Calculated properties

At the r2SCAN+rVV10 level, the reaction SiH2Cl* → SiHCl* + H* (decomposition of an adsorbed fragment; the group's H moves to a surface Si atom that is bonded to its site, and its Si atom bonds to a surface Si atom that is bonded to its site) at neighbouring atoms of two dimers in one row (Si-SiH2Cl and Si-Cl) on otherwise clean Si(001)-(2×1) surface (surface supercell of 2.36 nm²) (remark: not checked against measurements; a bare dimer is flat rather than buckled in some state; a structure isn't fully relaxed; its electronic state is in doubt) shows a ΔE<sub>rxn</sub>, product at the best site found of -1.03 eV. At the RPBE on rescaled rev-vdW-DF2 geometries level, In in place of one Ir atom 0.7 Å below the stepped Ir(211) surface (In relaxes off the site) (remark: the same calculation in rev-vdW-DF2 missed its lab check on pure metals) shows a ΔE<sub>sub</sub> (In from InH<sub>3</sub>(g) − 3/2 H<sub>2</sub>(g), Ir to Ir(s)) of -2.90 eV and an E<sub>segr</sub> from a like site at 4.6 Å depth to this site (negative if exothermic) of -2.09 eV. At the r2SCAN with HSE06 band edges level, an interstitial Ru atom in m-hafnium dioxide (remark: a lower state may be missing) shows an E<sub>ZPL</sub> (electron capture, initial charge +2) of 3.04 eV, a Franck–Condon shift for electron capture at charge +2 of 2.06 eV, an average phonon energy ⟨ħω⟩ for electron trapping at a defect of charge +2 of 43 meV, a classical energy barrier to non-radiative electron capture by the defect in charge state +2 of 0.12 eV and a PL FWHM (300 K, electron capture, initial charge +2) of 0.85 eV. At the r2SCAN meta-GGA level, an O atom (bonded to 1 In, 1 Ga and 1 Zn at 1.82 to 2.05 Å) in a-InGaZnO<sub>4</sub> (cooling rate 3 K/ps) (melt-quench model no. 8, without defects) (remark: such values missed their lab check; a learned potential made the glass) shows a ¹⁷O QCC (C_Q) of 5.63 MHz and an EFG asymmetry parameter η of 0.19.